First-principles data

[r²SCAN+rVV10 with HSE06 band edges] rhombohedral NaInS2 (10-14) on rhombohedral TlBiS2 (01-12) (remark: this method missed its lab check): CBM of the film relative to the substrate = 1.15 eV
[HSE06 with spin–orbit coupling] Cu2CdSnSe2S2 (Fmm2): intrinsic S at 600 K = -490 μV/K, intrinsic S at 900 K = -310 μV/K
[HSE06 hybrid DFT] LaCeH2S2 (P-6m2): calculated Eg = 2.5 eV
[r²SCAN with HSE06 band edges] alpha-Y2TiO5, Ti interstitial (remark: further charges may be stable): ZPL for capture of a valence-band hole (initial charge state +3) = 2.62 eV, structural relaxation energy after a defect of charge +3 captures a hole = 1.00 eV, avg. phonon energy (h⁺ capture at q = +3) = 70 meV, lower bound to the Huang-Rhys S factor for hole capture at a centre in charge state +3 = 14.3, classical barrier height Eb for nonradiative h⁺ capture at q = +3 = 0.66 eV, emission maximum assuming radiative hole capture by a center of charge +3 = 1.63 eV
[GW (G0W0 from HSE06)] AgCuHgSnS4 (I-4): calculated Eg^dir = 0.97 eV
[r²SCAN with spin–orbit coupling] GeSeS (P21/c): σ/τ (undoped, best-conducting axis, 900 K) = 7e-05 ×10¹⁸ per Ω m s, undoped σ/τ along the second-best conducting axis at 900 K = 4.7e-05 ×10¹⁸ per Ω m s, intrinsic conductivity per relaxation time σ/τ at 900 K along the least conductive axis = 4.2e-05 ×10¹⁸ per Ω m s
[r²SCAN with spin–orbit coupling] Cr-Ru-Zn compound CrRu2Zn (P4/mmm): m_orb(Ru) for M ∥ c = 0.045 μ_B, mL(Ru) with spins along the a direction = 0.036 μ_B
[HSE06 hybrid DFT] Cs3Ca2Cl6 (cesium calcium chloride) (I4/mmm): calculated Eg = 1.6 eV
[r²SCAN+rVV10] Cu2VS4 (copper vanadium sulfide) (P-42m): atomic volume = 20 Å³/atom
[r²SCAN+rVV10 with HSE06 band edges] ordered Cd0.25Zn0.75Se (Amm2), Gd atom occupying a Cd lattice site, at the chemical potential limit most favorable to the defect: formation energy with the Fermi level at midgap = 1.19 eV
[r²SCAN with spin–orbit coupling] CaIn2P2 (calcium indium phosphide) (R-3m), conduction electrons (remark: The undoped crystal's own electrons and holes change the coefficient by 10 μV/K or more up to 10¹⁸ per cm³ at 900 K, and the second set's often at heavier doping and lower temperature too. Those values hang on the gap, and on giving electrons and holes the same relaxation time. r2SCAN usually makes a gap too narrow. HSE06 gives these bands a gap of 1.12 eV): maximum power factor divided by relaxation time at room temperature = 18 ×10¹⁰ W/(m K² s), maximum power factor divided by relaxation time at 600 K = 52 ×10¹⁰ W/(m K² s), maximum power factor divided by relaxation time at 900 K = 88 ×10¹⁰ W/(m K² s)
[r2SCAN meta-GGA] Ca-Au-Zn-Al compound CaAuZnAl2 (Imm2): gold electric field gradient (Vzz) = -10.5 ×10²¹ V/m², quadrupole asymmetry parameter for gold = 0.57
[r2SCAN meta-GGA] RbOsV2O8 (rubidium osmium vanadium oxide) (P-1): VB1–VB2 splitting in the spin channel of the VBM = 0.02 eV
[r2SCAN meta-GGA] Ba6AuZn2N (P21/c): gold electric field gradient (Vzz) = 3.44 ×10²¹ V/m², quadrupole asymmetry parameter for gold = 0.37, abs(CQ) for Au = 45.5 MHz, highest nuclear quadrupole resonance frequency of gold = 23.3 MHz, zinc electric field gradient (Vzz) = 1.14 ×10²¹ V/m², quadrupole asymmetry parameter for zinc = 0.68
[r2SCAN meta-GGA] Ti-Ta-Pt compound TiTaPt2 (P4/mmm): abs(CQ) for Ta = 86.5 MHz, highest nuclear quadrupole resonance frequency of tantalum = 18.5 MHz, platinum electric field gradient (Vzz) = -12.2 ×10²¹ V/m², quadrupole asymmetry parameter for platinum = 0.13
[r2SCAN meta-GGA] Pd-Au-Sn compound Pd12Au6Sn (R-3), 197Au Mössbauer spectrum: electric quadrupole splitting at the gold nucleus = -0.13 mm/s, gold electric field gradient (Vzz) = -1.17 ×10²¹ V/m², quadrupole asymmetry parameter for gold = 0.47
[r²SCAN+rVV10] Mg3Al2Se6 (magnesium aluminum selenide) (R3): Mg RMS displacement per axis at 0 K = 0.061 Å, Al RMS displacement per axis at 0 K = 0.054 Å, Se RMS displacement per axis at 0 K = 0.047 Å
[r²SCAN+U+rVV10 shifted to the HSE06 gap] Rb2Fe2Br7 (rubidium iron bromide) (P1): index of refraction at 39° to the a-axis for a wavelength of 589 nm = 1.93, refractive index for 589 nm light polarised at an angle of 56° to the b-axis = 2.02, refractive index n for 589 nm light polarised at 36° to the c axis = 2.14
[r2SCAN meta-GGA] B3AsO6 (C2): B RMS displacement per axis at 0 K = 0.053 Å, As RMS displacement per axis at 0 K = 0.041 Å, O RMS displacement per axis at 0 K = 0.059 Å
[r2SCAN meta-GGA] La6CoAu2 (P21/c): abs(CQ) for Au = 153 MHz, highest nuclear quadrupole resonance frequency of gold = 85.1 MHz
[r²SCAN+rVV10 shifted to the HSE06 gap] LiCl2 (lithium chloride) (P-1): Abbe number = 21
[r2SCAN meta-GGA] La(H2PO2)3 (P-1), at 300 K: frequency ω at which the normalized cumulative κL reaches 90% = 102 cm^-1
[r2SCAN meta-GGA] Ti-Pd-In compound Ti2Pd4In3 (C2/m): atomic volume = 17 Å³/atom
[r²SCAN with spin–orbit coupling] FePd2 (I4/mmm): m_orb(Fe) for M ∥ c = 0.048 μ_B, m_orb(Pd) for M ∥ c = 0.038 μ_B, mL(Fe) with spins along the a direction = 0.039 μ_B, mL(Pd) with spins along the a direction = 0.038 μ_B
[HSE06 with spin–orbit coupling] Na2BeB2O5 (C2/c), hole transport (remark: The holes are so heavy that they may hop rather than move in bands, which the calculation assumes): maximum power factor divided by relaxation time at room temperature = 13 ×10¹⁰ W/(m K² s), maximum power factor divided by relaxation time at 600 K = 16 ×10¹⁰ W/(m K² s), maximum power factor divided by relaxation time at 900 K = 17 ×10¹⁰ W/(m K² s)
[r²SCAN with spin–orbit coupling] V-Ni-In compound VNi15In4 (P4/mmm): MAE density = 0.057 MJ/m³, magneto-crystalline anisotropy energy E_MCA = 0.011 meV per magnetic atom
[r2SCAN meta-GGA] Ca-Pt-Ga compound Ca3Pt2Ga9 (Immm): platinum electric field gradient (Vzz) = 11.5 ×10²¹ V/m², quadrupole asymmetry parameter for platinum = 0.56
[r²SCAN+rVV10] a-Se0.78Sb0.22: average coordination number = 2.255, average bond length d_avg = 2.513 Å
[r²SCAN+rVV10] BaAg2GeSe4 (I222): Ag RMS displacement per axis at 0 K = 0.055 Å, Ba RMS displacement per axis at 0 K = 0.043 Å, Ge RMS displacement per axis at 0 K = 0.042 Å, Se RMS displacement per axis at 0 K = 0.046 Å
[r2SCAN meta-GGA] YIrO4 (yttrium iridium oxide) (P21/c): iridium electric field gradient (Vzz) = 20.8 ×10²¹ V/m², quadrupole asymmetry parameter for iridium = 0.63, abs(CQ) for Ir = 411 MHz, highest nuclear quadrupole resonance frequency of iridium = 219 MHz
[r²SCAN+rVV10] Sr2HgBr6 (P21/c): abs(CQ) for Hg = 154 MHz, highest nuclear quadrupole resonance frequency of mercury = 81.5 MHz
[r²SCAN+rVV10] La6As2N (P21/c): N(EF) = 0.61 per eV per atom, unrenormalized Sommerfeld coefficient γ0 = 12.87 mJ/(mol K²)